{"compound": "Ba₂HfTiS₆", "space_group": "#14", "method": "r²SCAN+rVV10", "bulk modulus [GPa]": 83}
{"compound": "TaRe₄C₅", "space_group": "#38", "system": "(151) surface", "method": "DFT-r2SCAN", "surface energy γ [J/m²]": 3.33}
{"compound": "SiNBr", "space_group": "#61", "method": "rev-vdW-DF2", "V/N [Å³/atom]": 19.1}
{"compound": "FeSiN₂", "space_group": "#33", "method": "DFT-r2SCAN", "maximum local magnetic moment [μ_B]": 3.09, "magnetization [T]": 0.00, "energy change from FM to the most stable non-FM ordering [meV per magnetic atom]": -73}
{"compound": "NiZrSnO6", "space_group": "P21/c", "method": "r²SCAN+U+rVV10", "remark": "the magnetic order is undecided", "maximum local magnetic moment [μ_B]": 1.59, "magnetization [T]": 0.11, "magnitude of the spin polarisation P at the Fermi energy [%]": 100, "energy change from FM to the most stable non-FM ordering [meV per magnetic atom]": 0.0}
{"compound": "CoAu₂Mo₂Te₅", "space_group": "#2", "method": "r²SCAN+rVV10", "ρ_calc [g/cm³]": 8.72, "decomposition energy (negative if stable) [meV atom⁻¹]": 54, "cohesive energy (E_coh) [eV per atom]": 3.87, "N(E_F) [per eV per atom]": 0.17}
{"compound": "RuIrTaSe₆", "space_group": "#31", "method": "r²SCAN+rVV10", "ρ_calc [g/cm³]": 8.16, "decomposition energy (negative if stable) [meV atom⁻¹]": 47, "cohesive energy (E_coh) [eV per atom]": 4.95}
{"compound": "Ba3La2V5O15", "space_group": "P4/mmm", "method": "DFT-r2SCAN", "remark": "the magnetic order is undecided", "maximum local magnetic moment [μ_B]": 1.17, "magnetization [T]": 0.00, "magnitude of the spin polarisation P at the Fermi energy [%]": 0.00}
{"compound": "Li5MgMnN4", "space_group": "Pmmn", "method": "r²SCANh", "formation energy per atom [eV per atom]": -0.60}
{"compound": "TlLaTe₂", "space_group": "#225", "method": "r²SCAN+rVV10", "ρ_calc [g/cm³]": 7.89, "decomposition energy (negative if stable) [meV atom⁻¹]": 134, "cohesive energy (E_coh) [eV per atom]": 4.06}
{"compound": "GaNbWO₆", "space_group": "#65", "system": "without spin polarization", "method": "DFT-r2SCAN", "formation energy per atom [eV per atom]": -2.36}
{"compound": "CsRa₄B₃N₆", "space_group": "#229", "system": "(411) surface", "method": "DFT-r2SCAN", "remark": "perhaps lowered by a distortion", "surface energy γ [J/m²]": 0.55}
{"compound": "Mg₃RuO₅", "space_group": "#11", "method": "DFT-r2SCAN", "V/N [Å³/atom]": 9.8}
{"compound": "Pd₃Te", "space_group": "#82", "method": "DFT-r2SCAN", "remark": "the crystal is unstable", "energy released in the reaction with solid sulfur [eV per S atom]": 0.95}
{"compound": "Sc₂O₃", "space_group": "#167", "method": "DFT-HSE06", "calculated smallest valence-to-conduction band separation at the same k-point [eV]": 6.18, "observed": "Sc2O3 (Ia-3): band gap 5.7 eV"}
{"compound": "CoMnSe₃", "space_group": "#12", "method": "r²SCAN+rVV10", "formation energy per atom [eV per atom]": -0.52}